Simulation summary

When Al$_3$BGa$_2$P$_6$ (space group P3m1, #156) is calculated with PBE0@PBE, the calculated direct band gap is 2.089 eV. When BaPbSr2Hf4O12 (space group I4/mmm) is calculated with PBE0@PBE, the calculated direct band gap is 5.868 eV. When Al$_2$As$_2$GaP (space group Imm2, #44) is calculated with HSE06@PBE, the calculated direct band gap is 2.344 eV. When wurtzite aluminium nitride (space group P6$_3$mc, #186) (-0.8% (0001) biaxial strain) is calculated with LDA, the calculated direct band gap is 4.578 eV. As measured, unstrained AlN (wurtzite, P63mc) has a band gap of 6.2 eV (298 K). We ran PBE0 on O$_8$Si$_3$Ti (space group C2/m, #12) and found that its calculated direct band gap is 4.298 eV. When TiSnSi2O8 (space group P3) (at 4 GPa) is calculated with optB88-vdW, the calculated direct band gap is 3.704 eV. We ran GGA-PBEsol on Cd$_4$SSe$_2$Te (space group Pmm2, #25) (+2% strain along the [010] axis, no transverse cell relaxation) and found that its calculated direct band gap is 0.332 eV. When NbPO$_5$ (niobium oxide phosphate) (space group P4/nmm, #129) (-1% (001) biaxial strain) is calculated with r²SCAN, the calculated direct band gap is 4.050 eV.